Computed values

* monoclinic hafnium oxide (P2₁/c, no. 14), Y atom occupying a Hf lattice site neighboring a N atom occupying an O lattice site (YHf–NO), charge +4, at a 3-fold site of O, C1 symmetry, local vibrational mode: the 2nd highest of 3, mainly a stretch of O-N: r2SCAN meta-GGA (remark: its lab check passed, but had no case like this) harm. freq. 1174 cm-1, harmonic frequency ω with nitrogen-15 substituted for the defect's nitrogen-14 atom 1150 cm-1, harmonic LVM frequency with one ¹⁶O located 1.28 Å from the defect N replaced by ¹⁸O 1152 cm-1
* Cu(111) clean surface, reaction SiH4 → SiH3* + H* (dissociative adsorption), 0.88 nm² cell: r2SCAN+rVV10 (remark: not checked against measurements) E_ads before reaction (negative = bound) -0.60 eV, energy change on going from the separated reactants to the product -1.11 eV
* CoAl (cobalt aluminide) (Pm3̄m, no. 221), freestanding 0.73 nm (111) film, 9 atomic layers, both faces Al-terminated: DFT (PBEsol) (remark: this method missed its lab check on elements' work functions) WF 4.59 eV
* B20 CoSi(001) / 7 atomic planes of Ti-terminated rock-salt TiN(111) / B20 CoSi(001) junction, listed from the bottom up, matched at 5:12:5 surface cells, strained by up to 2.4%, each crystal's close-packed rows turned from the last one's by 7° then 7°: LDA + Landauer transport (remark: the same calculation in r2SCAN missed its lab check on sharp joins of pure metals; an idealized interface; may not be converged; sensitive to the cell, as the crystal has few channels; its magnetic state is unsure) specific resistance 44.4 fΩ m², R̄ 77.1 %, G/A (Landauer) 0.01737 ×10¹⁵ S/m²
* N on O's site in amorphous In-Ga-Zn oxide (In:Ga:Zn = 2:1:1), at an O site originally bonded to Ga at 1.79 Å, Zn at 1.93 Å, In at 2.08 Å: r2SCAN meta-GGA (remark: a learned potential made the glass; not checked against measurements, and a related check on crystals missed; a single hole may be bound too weakly; one site in one model) U_eff 0.65 eV
* Ta₄N₃ (I4/mmm, no. 139), Al diffusing interstitially, an ordered alloy: RPBE on r2SCAN geometries (remark: not checked against measurements) migration barrier within the (001) plane 2.89 eV, upper-bound activation energy for migration in three dimensions 3.92 eV, dissolution energy of Al at the rate-limiting saddle point (reference: bulk aluminum) 8.54 eV
* solid Co(C14H20Si2) (C14H20Si2 has SMILES C[Si](C)(c1ccc[cH-]1)[Si](C)(C)[c-]1cccc1), molecular crystal, space group P21, 2 formula units per primitive cell: r2SCAN-D4//rev-vdW-DF2 (remark: the same calculation in rev-vdW-DF2 missed its lab check on differences between like compounds) sublimation energy at 0 K without ZPE 102.3 kJ mol⁻¹, sublimation enthalpy at 298 K from the static energy with a −2RT correction 97.4 kJ mol⁻¹, D4 London dispersion contribution to the sublimation energy (no vibrations) 67.1 kJ mol⁻¹
* SiMe3(OEt) adsorbed on bare monoclinic WO3(001), coverage 0.92 per nm², intact: RPBE-D3//r2SCAN+rVV10 (remark: not checked against measurements; at best metastable, as a reacted form is lower in r2SCAN+rVV10) E_ads (negative for stable adsorption) -0.80 eV
* clean Pt(111) surface, one impact of a neutral 6.8 eV Xe atom, incident at 30° from the normal, on a line that passes 2.00 Å from Pt at the top and 1.15 Å from Pt at the top, slab at 0 K, depths below the host's highest atom, negative above it: r2SCAN molecular dynamics (remark: one trajectory, not a mean) kinetic energy (KE) of the bombarding particle after 1.3 fs 6.85 eV, kinetic energy (KE) of the bombarding particle after 24 fs 6.91 eV, kinetic energy (KE) of the bombarding particle after 44.4 fs 6.92 eV, kinetic energy (KE) of the bombarding particle after 64.9 fs 6.64 eV, kinetic energy (KE) of the bombarding particle after 86.4 fs 5.32 eV, kinetic energy (KE) of the bombarding particle after 118.7 fs 1.86 eV
* all-amorphous ZrO₂-on-SiO₂ stack, mean line of the regular O atoms inside the amorphous SiO2 in a stack: HSE06 ΔSCF (remark: one small model of the interface; includes this model's interface dipole) ECL(O 1s) − E_VBM(a-ZrO₂) on a binding-energy scale calibrated to one measured line 529.24 eV
* N-doped Pca2₁ Hf₀.₅Zr₀.₅O₂ with N substituting on 6.25% of the anion sublattice and compensating O vacancies on 3.12% of O sites, stress-free, one quasi-random Hf16Zr16O58N4 cell, single domain, axis 1 the long one and 3 along the polarization as counted from fluorite: HSE06 hybrid DFT (remark: not checked against measurements; functionals disagree widely) piezoelectric strain constant d33 0.6 pm/V, clamped-film piezoelectric coefficient d33,f along c -0.25 pm/V
* amorphous indium gallium zinc oxide with an atomic ratio of In:Ga:Zn = 2:2:1, defect-free, quenched sample 1: r2SCAN ΔSCF (remark: such values missed their lab check; a learned potential made the glass) Δ(ΔBE) vs. crystalline In₂O₃ (mean O 1s BE minus mean In 3d BE) 0.09 eV, shift of the average ΔBE (O 1s − Ga 2p) from its value in crystalline β-Ga₂O₃ -0.31 eV, Δ(ΔBE) vs. crystalline ZnO (mean O 1s BE minus mean Zn 2p BE) -0.20 eV